compound	symmetry	system	functional	remark	result	experimental value
Ti2GaGe3	Amm2	+2.4% biaxial strain in the (001) plane	hybrid DFT (HSE06)	doubtful: the k-mesh, or the interpolation on it, may be too coarse	electronic density of states near the Fermi level (within about 0.2 eV) 0.255 states/eV per atom	-
TiNi2Ga	#123	-	MS0	-	electronic density of states near the Fermi level (within about 0.2 eV) 0.709 states/eV per atom; Fermi-surface average of vF 3.172 10⁵ m/s	-
YAl2	#191	(0001) in-plane biaxial strain of -1%	TPSS	-	electronic density of states near the Fermi level (within about 0.2 eV) 0.405 states/eV per atom; Fermi-surface average of vF 5.926 10⁵ m/s; direction-averaged in-plane stress σip (positive for tension) -1.631 GPa	-
NaCl-type CdSe	-	(001) in-plane biaxial strain of -1%	DFT (PBEsol)	-	electronic density of states near the Fermi level (within about 0.2 eV) 0.293 states/eV per atom; Fermi-surface average of vF 4.230 10⁵ m/s; E_strain 1.808 meV per atom; direction-averaged in-plane stress σip (positive for tension) -1.398 GPa	-
TiCo2In	#225	-	DFT (PBEsol)	-	electronic density of states near the Fermi level (within about 0.2 eV) 0.462 states/eV per atom; Fermi-surface average of vF 3.275 10⁵ m/s; spin polarization near the Fermi level 69.26 %; largest local spin magnetic moment μ_spin 0.637 Bohr magnetons	-
RhCu2Al3	#123	-	r²SCAN-L	-	electronic density of states near the Fermi level (within about 0.2 eV) 0.353 states/eV per atom	-
Pd7Zn	#225	-	hybrid DFT (HSE06)	-	electronic density of states near the Fermi level (within about 0.2 eV) 1.054 states/eV per atom	-
Hf2ZnGa	#123	-	DFT (LDA)	-	electronic density of states near the Fermi level (within about 0.2 eV) 0.736 states/eV per atom; Fermi-surface average of vF 3.643 10⁵ m/s	-
SrAg2P2	#139	-	DFT (r2SCAN)	-	electronic density of states near the Fermi level (within about 0.2 eV) 0.306 states/eV per atom; direction-averaged Drude plasma frequency 2.558 eV; ωp (basal plane) 2.193 eV; free-carrier plasma energy in the c direction 3.165 eV; directionally averaged resistivity–mean free path product 34.73 10⁻¹⁶ Ω m²; ab-plane ρ × λ 52.70 10⁻¹⁶ Ω m²	-
NaCdP	P-6m2	-	DFT (LDA)	-	electronic density of states near the Fermi level (within about 0.2 eV) 0.046 states/eV per atom	-
MgAgSe2O6	#12	-	HSE12	-	electronic density of states near the Fermi level (within about 0.2 eV) 0.142 states/eV per atom	-
NbAsS	#71	-	DFT (PBEsol)	-	electronic density of states near the Fermi level (within about 0.2 eV) 0.738 states/eV per atom	-
TaW2Nb	C2/m	on the lattice of TaW2Mo	r²SCAN+rVV10+SOC	-	electronic density of states near the Fermi level (within about 0.2 eV) 0.695 states/eV per atom; Fermi-surface average of vF 6.409 10⁵ m/s	-
Ti3CN2	#139	-	MS0	-	electronic density of states near the Fermi level (within about 0.2 eV) 0.336 states/eV per atom	-
Rh3Al	#139	-	rev-vdW-DF2	-	electronic density of states near the Fermi level (within about 0.2 eV) 0.832 states/eV per atom; Fermi-surface average of vF 2.264 10⁵ m/s	-
Ti2PtAuIn2	#187	-	vdW-DF	-	electronic density of states near the Fermi level (within about 0.2 eV) 0.926 states/eV per atom	-
YbRu2P2	#139	-	HISS	-	electronic density of states near the Fermi level (within about 0.2 eV) 0.205 states/eV per atom	-
tetragonal perovskite SrRuO3	#140	(110) in-plane biaxial strain of -0.5%	DFT (r2SCAN)	-	electronic density of states near the Fermi level (within about 0.2 eV) 0.249 states/eV per atom; spin polarization near the Fermi level -92.74 %; largest local spin magnetic moment μ_spin 1.241 Bohr magnetons; E_strain 0.758 meV per atom; direction-averaged in-plane stress σip (positive for tension) -2.062 GPa	unstrained SrRuO3 (perovskite, Pnma): ordered moment = 1.4 μB (for Ru, neutron diffraction)
BaLaCu2As2	P-3m1	-	hybrid DFT (HSE06)	-	electronic density of states near the Fermi level (within about 0.2 eV) 0.483 states/eV per atom	-
Ti4RuPd	#123	(001) in-plane biaxial strain of -2%	hybrid DFT (HSE06)	doubtful: the average over energy may be far from the value at the Fermi level itself, and can even change the other way	electronic density of states near the Fermi level (within about 0.2 eV) 0.563 states/eV per atom	-
Ta2PtPd	Cmmm	-	TM	-	electronic density of states near the Fermi level (within about 0.2 eV) 0.645 states/eV per atom; Fermi-surface average of vF 5.394 10⁵ m/s	-
PtNiSi4	R-3m	-	revTPSS	-	electronic density of states near the Fermi level (within about 0.2 eV) 0.322 states/eV per atom	-
BaIr2Cu	R3m	-3.6% biaxial strain in the (0001) plane	DFT (LDA)	-	electronic density of states near the Fermi level (within about 0.2 eV) 0.985 states/eV per atom; Fermi-surface average of vF 2.816 10⁵ m/s	-
TiIr2In	#123	at the lattice parameters of ScIr2In	HISS+SOC	-	electronic density of states near the Fermi level (within about 0.2 eV) 0.309 states/eV per atom; Fermi-surface average of vF 5.959 10⁵ m/s	-
ScZrW4	#216	(111) in-plane biaxial strain of -1.5%	r²SCAN+SOC	-	electronic density of states near the Fermi level (within about 0.2 eV) 0.602 states/eV per atom; E_strain 9.699 meV per atom; direction-averaged in-plane stress σip (positive for tension) -5.705 GPa	-
W3Si4	I4/mmm	+1.12% shear strain between [110] and [001]	DFT (PBEsol)	-	electronic density of states near the Fermi level (within about 0.2 eV) 0.166 states/eV per atom; E_strain 1.191 meV per atom; σ_shear 2.496 GPa	-
LaIrSiC	#129	-	DFT (PBEsol)	-	electronic density of states near the Fermi level (within about 0.2 eV) 0.185 states/eV per atom; Hill shear modulus 77.11 GPa; isotropic Young's modulus in the Voigt–Reuss–Hill (VRH) scheme 198.5 GPa; elastic stiffness constant C11 241.8 GPa; elastic stiffness constant C12 112.9 GPa; elastic stiffness constant C13 106.2 GPa	-
TaNbRu4Rh2	#123	-	HSE12s	-	electronic density of states near the Fermi level (within about 0.2 eV) 0.788 states/eV per atom	-
MoV2S6	#148	-	SCAN+rVV10	-	electronic density of states near the Fermi level (within about 0.2 eV) 0.549 states/eV per atom	-
LaCoP	#109	-	DFT (LDA)	-	electronic density of states near the Fermi level (within about 0.2 eV) 0.999 states/eV per atom	-
Ni5Al3	#65	+2% biaxial strain in (100), no Poisson relaxation	hybrid DFT (HSE06)	-	electronic density of states near the Fermi level (within about 0.2 eV) 0.341 states/eV per atom; E_strain 10.62 meV per atom; direction-averaged in-plane stress σip (positive for tension) 7.175 GPa	-
HfPt2Ag	#123	-	mBEEF	-	electronic density of states near the Fermi level (within about 0.2 eV) 0.243 states/eV per atom; Fermi-surface average of vF 7.960 10⁵ m/s	-